## NpSnBr6 [C2/m]
r2SCAN+rVV10 shifted to the HSE06 gap results
energy at which direct absorption first reaches 10 per micrometre: 2.47 eV
optical absorption coefficient for vertical transitions at a wavelength of 589 nm: 8.3 per μm

## CrSBr [Pmmn, #59]
r2SCAN+rVV10 shifted to the HSE06 gap results
energy at which direct absorption first reaches 10 per micrometre: 2.29 eV
optical absorption coefficient for vertical transitions at a wavelength of 589 nm: 8.4 per μm

## Cs₂WBr₄F₂ [C2/m, #12]
r2SCAN+U+rVV10 shifted to the HSE06 gap results
energy at which direct absorption first reaches 10 per micrometre: 4.18 eV

## C14H12CuN6O2S2 [P-1]
r2SCAN+rVV10 shifted to the HSE06 gap results
energy at which direct absorption first reaches 10 per micrometre: 3.78 eV

## V3WSe8 [Cm]
r2SCAN+rVV10 shifted to the HSE06 gap results
energy at which direct absorption first reaches 10 per micrometre: 1.25 eV

## FeSc7Cl12 [R-3]
r2SCAN shifted to the HSE06 gap results
energy at which direct absorption first reaches 10 per micrometre: 2.12 eV

## C44H32 [P-1]
r2SCAN+rVV10 shifted to the HSE06 gap results
energy at which direct absorption first reaches 10 per micrometre: 1.71 eV

## C₃₆H₃₆N₂Si₂ [P1̄, #2]
r2SCAN+rVV10 shifted to the HSE06 gap results
energy at which direct absorption first reaches 10 per micrometre: 2.71 eV

## CdTcO₄Br [C2/m, #12]
r2SCAN shifted to the HSE06 gap results
energy at which direct absorption first reaches 10 per micrometre: 4.53 eV

## RbKSnBr4 [I4mm]
r2SCAN+rVV10 shifted to the HSE06 gap results
energy at which direct absorption first reaches 10 per micrometre: 2.00 eV

## NpHBr₆ [C2/m, #12]
r2SCAN+rVV10 shifted to the HSE06 gap results
energy at which direct absorption first reaches 10 per micrometre: 2.54 eV

## Tl2TcBr2F4 [C2/m]
r2SCAN+rVV10 shifted to the HSE06 gap results
energy at which direct absorption first reaches 10 per micrometre: 3.94 eV